Computed values

4H-SiC (P63mc), C on Si's site next to Sc on Si's site, 4H polytype, charge -1, C1 symmetry
functional: r2SCAN
interatomic distance d_C–C from the defect C, averaged over 2 adjacent C atoms (single-k-point calculation, 96-site supercell): 1.622 Å
total magnetic moment (spin contribution): 0 μ_B

ZrO2 in the polar orthorhombic Pca2_1 structure with La replacing 6.25% and Sc replacing 6.25% of the cations, charge-balanced by vacancies on 3.12% of the O sites, stress-free, one quasi-random Zr28La2Sc2O62 cell, lowest unconstrained path found for polarization reversal in 32 formula units
functional: PBEsol
remark: not checked against measurements; a more distorted form of the stress-free polar phase is lower; the saddle is unconfirmed
energy barrier for polarization reversal: 9.9 meV per formula unit

C diffusion along the coincidence interface of Cu(111) with N-terminated WC-type TaN(0001), matched at 4:3 surface cells, rotated by 30°, TaN strained by -0.6% and -0.6%
functional: RPBE
remark: the same calculation in r2SCAN missed its lab check; an idealized interface
Q along [-101] (formation + migration): 1.16 eV
Q along [1-21] (formation + migration): 1.16 eV
minimum activation energy over directions, referenced to bulk diffusion: 0.10 eV
minimum Q_gb plus segregation energy, relative to lattice diffusion: -0.21 eV

reaction of HF(aq) with the low-k SiOCH model cluster Si(CH3)(OH)2-OSiH3 that cleaves the Si–O bond, no further explicit waters, etchant at 1 mol/L, associative path
functional: PBE0-D3(BJ)/SMD//B3LYP-D4
remark: this method missed its lab check
G(reactant complex) − G(separated reactants) at 25 °C: 0.7 kJ/mol
Gibbs free energy difference ΔG at 25 °C of transition state 1 (Si-F formation accompanied by H transfer) with respect to the sum of the isolated reactants: 99.0 kJ/mol
G_rel of the intermediate (adduct, 25 °C, separated reactants as reference): 56.3 kJ/mol
ΔG‡ of the second TS (Si–O scission with H transfer, 25 °C) measured from the separated reactants: 91.6 kJ/mol
relative Gibbs energy of the post-reaction complex (25 °C, separated reactants as zero): -11.7 kJ/mol

B4 zinc oxide, lead-on-zinc substitution (Pb_Zn), neutral, 1e20 defects/cm³
functional: PBEsol (partly with r²SCAN force constants) + T-matrix and Boltzmann transport
remark: the same calculation in r2SCAN missed its lab check; the longest shear waves are probably too slow
mean phonon-defect scattering rate at 0.5 THz (force-constant perturbation only): 0.098 ns⁻¹
mean phonon-defect scattering rate at 1 THz (force-constant perturbation only): 1.9 ns⁻¹

SiH3N(CH3)2* splitting into N(CH3)2* and SiH3* on the (112) facet of tetragonal WSi2, Si-terminated, with 14.5 F per nm² preadsorbed, 1.24 nm² cell
functional: harmonic transition-state theory on RPBE//rev-vdW-DF2
remark: the layer has a lower arrangement that the search missed; the barrier may be too high, as the path starts above the reactants' lowest state; the surface itself rearranges; the layer rearranges into a higher form than its reference, and a lower one may exist; may include a further rebuilding of the surface; may be too fast, as any rise to the separated fragments isn't counted
log10 of the probability of reaction per impinging gas molecule at 300 °C, provided the layer does not block it: -41.0

hydroxylated α-Al2O3(0001) (15.3 bridging OH/nm²), C atom (in a molecule with no bond to the surface; bonded to 2 O and C) of intact adsorbed tBuCOOH, coverage 0.73 per nm²
functional: r²SCAN+rVV10
shortest C–O bond length: 1.23 Å
maximum bond distance r_max(C–O): 1.32 Å
r(C-C): 1.52 Å
height relative to the topmost heavy atom of the surface before adsorption: 2.9 Å

α-cristobalite SiO2(101) with 4.9 single silanols per nm², reaction Ge-O-H* + InMe3 → Ge-O-InMe2* + CH4 (next cycle's ligand exchange; following O-H* + GeCl4 → O-GeCl3* + HCl and then O-GeCl3* + H2O → O-GeCl2(OH)* + HCl and then O-GeCl2(OH)* + H2O → O-GeCl(OH)2* + HCl and then O-GeCl(OH)2* + H2O → O-Ge(OH)3* + HCl; the grafted Ge is bonded to one O of the surface), 1.63 nm² cell
functional: r²SCAN+rVV10
remark: this method missed its lab check on barriers
E_act (adsorbed reactants → TS): 0.65 eV
TS energy relative to isolated reactants: -0.26 eV
reverse energy barrier from the product state before desorption: 1.57 eV
maximum rise in energy from any state to a later one on the full reaction and desorption profile: 0.65 eV